Simulation summary

Calculations on the (100) surface of CaAg2GeSi (I4mm) (6.4 Å film) with PBEsol yield a density of states within about 0.2 eV of the Fermi level of 0.357 states/eV per atom.
With PBEsol, we obtain for a platinum dopant on an iridium site in Ir2NiGa (Fm-3m, cubic) (1 out of 16) a substitution energy of -0.41 eV.
Calculations on VMnGaC (P-3m1) with HSE06 yield a density of states within about 0.4 eV of the Fermi level of 0.332 states/eV per atom, a spin polarisation near the Fermi level of -12.85 % and a largest spin moment on one atom of 2.790 μB.
Calculations on the In4Sn (100) surface (P4/nbm, tetragonal) (film 12.9 angstroms in thickness) with PBEsol yield a work function of 4.08 eV.
With PBEsol, we obtain for the TaNb2Mo2Si10 (001) surface (Fmmm, orthorhombic) (film 11.4 angstroms in thickness) a surface energy of 2.19 J/m2.
With r2SCAN, we obtain for Ba2Ga3Al4Ge (P-4m2, tetragonal) a lattice constant a of 4.582 Å and a lattice constant c of 10.83 Å.
Calculations on GaAlTe3 (Cc) with PET-OMat-S (machine-learned potential) yield a bulk modulus of 22 GPa.
Calculations on a two-dimensional (2D) nanosheet of CdAt2 (R-3m, rhombohedral) (4-layer-thick film) with PBEsol+D3 yield a hole mass (harmonic mean over directions) of 0.544 m_e.
With MACE-MPA-0 (machine-learned potential), we obtain for a gallium dopant on an indium site (site 1 of 2) in Au13In3 (P-6m2, hexagonal) (1 out of 6) a substitution energy of 0.19 eV.
Calculations on the CdHgTe2 (110) surface (I-42d, tetragonal) (film 13.8 angstroms in thickness) with HISS yield a calculated band gap of 1.65 eV.
With PBEsol, we obtain for Fe2CrMn (Immm, orthorhombic) a lattice constant a of 3.938 Å, a lattice constant b of 3.941 Å, a lattice constant c of 5.574 Å, a density of 8.393 g/cm³, a mean distance to the nearest neighbour of 2.412 Å and a mean distance from Cr to its 8 nearest neighbours of 2.413 Å.
Calculations on a zinc dopant on an aluminum site in Sr3ZrAl2O9 (P-3m1, trigonal) (1 out of 4) with PBEsol yield a density of states within about 0.4 eV of the Fermi level of 0.642 states/eV per atom.
With DD-r2SCANH+SOC, we obtain for Y substituting for Bi in tetragonal zircon BiVO4 (I41/amd) (1 in 6) a calculated widest gap near the Fermi level of 3.930 eV and a calculated gap between filled and empty levels of 3.930 eV.
Calculations on the RhNi2Al3 (101) surface (P4/mmm, tetragonal) (film 13.8 angstroms in thickness) with PBEsol yield a calculated band gap of 0.00 eV.
With HSE06, we obtain for the (001) surface of Ba2CoN2 (I4/mmm) (19.0 Å film) (remark: doubtful) a calculated band gap of 0.83 eV.
With TM, we obtain for the TiNiCu2 (101) surface (P4/nmm, tetragonal) (film 8.8 angstroms in thickness) a work function of 4.64 eV.